Compound  Symmetry  Functional  Result
orthorhombic Al2 Ba2 Ca1 Ge2  Immm, orthorhombic  DFT (r2SCAN)  ħω_p 2.10 eV; v_F,rms 4.14 ×10⁵ m/s; product of electrical resistivity ρ and carrier mean free path λ 47.4 ×10⁻¹⁶ Ω m²; smallest principal plasma frequency 0.67 eV; maximum plasma frequency 2.89 eV; figure of merit ρλ along the optimal transport axis 25.4 ×10⁻¹⁶ Ω m²
orthorhombic Ca1 La1 Zn3  Cmcm, orthorhombic  DFT (r2SCAN)  CIELAB lightness L* 84; colour parameter a* 1; CIE 1976 b* coordinate 5; C* (CIELAB color) 5
orthorhombic Ga1 Ge1 Sn1 Y2  Pmmn, orthorhombic  DFT (r2SCAN)  ρλ along the worst axis 44.9 ×10⁻¹⁶ Ω m²
tetragonal Ag3 Ca2 Mg1 Zn4  P4̄m2, tetragonal  DFT (r2SCAN)  shortest Ag–Zn bond length 2.57 Å; shortest Mg–Zn bond length 2.72 Å; shortest Ca–Ag bond length 3.19 Å
trigonal Mg1 Np1 O6 Pb1  P3̄1c, trigonal  DFT (r2SCAN)  E above hull 66 meV/atom; cohesive energy of the solid 5.16 eV/atom; theoretical density 8.14 g/cm^3; formation energy with SOC -2.286 eV/atom
monoclinic Ge2 Mg1 O6 Sr1  C2/c, monoclinic  DFT (r2SCAN)  effective electron mass at 2° to the c direction 0.38 m₀; m_e* (2° from a*) 0.42 m₀; electron effective mass along [010] 0.43 m₀
CsZnSbTe3  Cmcm  r²SCAN+rVV10  reflectivity for light of wavelength 450 nm 39 %; reflectivity for light of wavelength 550 nm 45 %; reflectivity for light of wavelength 633 nm 42 %; reflectivity for light of wavelength 650 nm 41 %
monoclinic Ca2 Zn1  C2/m, monoclinic  DFT (r2SCAN)  46 component of the elastic stiffness tensor in Voigt notation -3.3 GPa
tetragonal Al4 Ge1 Rh1  I4₁/amd, tetragonal  DFT (r2SCAN)  modulus of elasticity in shear 54.2 GPa; Young modulus 139 GPa; Poisson ratio 0.28; theoretical density 4.49 g/cm^3; bulk modulus B 105 GPa; universal anisotropic index 0.39
rhombohedral As2 Cu3 Na3  R3̄m, rhombohedral  DFT (r2SCAN)  in-plane (ab) hole effective mass 0.51 m₀; hole effective mass along [001] 1.7 m₀
monoclinic Au6 Cu1 Ga2  C2/m, monoclinic  DFT (r2SCAN)  real part of the dielectric constant at a wavelength of 633 nm -16; dielectric loss factor ε″ at 633 nm wavelength 13
cubic Ni4 Sb1 Sc1  F4̄3m, cubic  DFT (r2SCAN)  imaginary part of the interband dielectric function at 3 eV 17; imaginary part of the interband dielectric function at 5 eV 8.2
monoclinic Ag8 S1 Se2  Cm, monoclinic  DFT (r2SCAN)  energy separation between the two highest valence bands 0.56 eV
orthorhombic Ag4 Pd3  Immm, orthorhombic  DFT (r2SCAN)  formation energy from the elements -0.1 eV/atom
hexagonal Bi1 C2 Ga1 Sc4  P6̄m2, hexagonal  DFT (r2SCAN)  principal component of the electric field gradient at the gallium site -19.8 ×10²¹ V/m²; quadrupole asymmetry parameter for gallium 0.00; Ga NQCC (absolute value) 81.9 MHz; highest zero-field quadrupole resonance frequency of the Ga nuclei 41.0 MHz; principal component of the electric field gradient at the carbon site 0.51 ×10²¹ V/m²; quadrupole asymmetry parameter for carbon 0.00
triclinic MnC₆H₂O₄N₂·2H₂O  P1̄, triclinic  r²SCAN+rVV10  shortest O–H bond length 0.98 Å; shortest C–H bond length 1.08 Å; shortest C–O bond length 1.24 Å; shortest C–N bond length 1.33 Å; shortest Mn–O bond length 2.15 Å